First-principles data

r2SCAN gives CaIn2O4 (Fd-3m) a bulk modulus of 134 GPa.
r²SCAN+rVV10 gives Ag2HgSnS4 (I-4, tetragonal) a density of 5.65 g/cm³, an energy above competing phases of 16 meV/atom and a cohesive energy of 3.15 eV/atom. When Ag2HgSnS4 (orthorhombic) is measured, the density is 5.774 g/cm³ (calculated from lattice parameters, X-ray).
r2SCAN gives half-Heusler MgPtSb (F-43m) a bulk modulus of 105 GPa.
r²SCANh gives NiW4S8 (P63mc) a volume of 17.2 Å³/atom.